Simulation summary

| Formula | Case | Theory | Remark | Result |
|---|---|---|---|---|
| amorphous In-Zn oxide (In:Zn = 1:5) | Zn atom (neighbours O at 1.89, 1.91 and 1.94 Å; nearest metal Zn at 2.71 Å; 1.85 Å from the defect) at an O vacancy (charge +2; the missing O was bonded to 4 Zn; nearest metals Zn at 1.9 Å, Zn at 1.9 Å, Zn at 2.1 Å, Zn at 2.3 Å and Zn at 3.4 Å) | r²SCAN | such values missed their lab check; a learned potential made the glass; includes a lasting rearrangement of the glass | zinc-67 quadrupolar coupling C_Q 49.8 MHz; electric field gradient asymmetry parameter 0.34 |
| sapphire (Al₂O₃) | Ir interstitial (Irᵢ), charge-state-specific ground-state geometry | DD-r2SCAN | the supercell may bias an open shell's anisotropy; not checked against measurements | lowest diagonal component of the elastic dipole tensor in its principal axes, for charge state +2 and a Fermi level at the valence band edge (positive if it swells the crystal) 20.3 eV; middle eigenvalue of the elastic dipole tensor, charge state +2, EF at the valence band maximum (positive for lattice expansion) 24.0 eV; highest elastic dipole principal value for the defect with charge +2, Fermi level at the top of the valence band (expansion positive) 49.8 eV |
| CH3O adsorbed on Rh(211) precovered with 1.7 (Cp) per nm² | 1.78 nm² cell | rev-vdW-DF2 | this method missed its lab check on clean surfaces; the search may have missed a lower arrangement of the layer; the clean surface's cell may differ in width | weakening of adsorption relative to the clean surface (positive if weaker) 0.05 eV |
| (10-10) surface of β-Si₃N₄ bearing 4.5 NH₂ and 4.5 NH per square nanometer | band of the free N-H stretch of hydrogen-bonded NH2 bonded to Hf and Si (one mode per cell) at the reacting site after the step N-H* + Hf(NMe2)4 → N-Hf(NMe2)3* + HNMe2, computational cell 1.3 nm² in area | GGA-PBEsol | not checked against measurements; the product may have lower forms; rough, from few k-points | IR intensity per cell summed over both in-plane directions 20 km/mol |